Simulation summary

HSE06 predicts that a sheet of ZrSnSe4 (-0.75% biaxial strain in its plane) has an ionization potential (IP) of 6.34 eV.

PBE predicts that Hf3ZrO8 (P-4m2) (+3% biaxial strain in the (110) plane) (remark: doubtful) has a hole effective mass m<sub>h</sub>* harmonically averaged over directions of 1.325 m₀.

r2SCAN predicts that cubic KLaZrRuO<sub>6</sub> (#216) has a DOS near E<sub>F</sub> (about ±0.2 eV) of 0.227 states/eV per atom, a spin polarisation of the electronic states near the Fermi level of -100 % and a max. atomic spin moment m<sub>s</sub> of 1.452 μ_B.

PET-OMAD-S (machine-learned potential) gives Cd3ZnS4 (P3m1) (+1.2% biaxial strain in the (0001) plane) a strain energy of 2.011 meV per atom and a half-trace of the in-plane stress tensor (compression negative) of 1.141 GPa.

PBEsol gives orthorhombic intermetallic Co<sub>2</sub>PtNi<sub>5</sub> (#65) a V/N of 11.1 Å^3/atom.

PET-OMat-S (machine-learned potential) predicts that ZrTi4N5 (R-3m) has a B<sub>0</sub> of 263 GPa.

SevenNet-l3i5+D3(BJ) (machine-learned potential) gives beta-tin nitride (uniaxial [0001] strain of +1.5%) a strain energy of 2.271 meV per atom and a σ (uniaxial, tension positive) of 2.813 GPa.

PET-OMat-S (machine-learned potential) predicts that trigonal HgSiNP (#156) (uniaxial [11-20] strain of -0.75%) has a V/N of 17.6 Å^3/atom.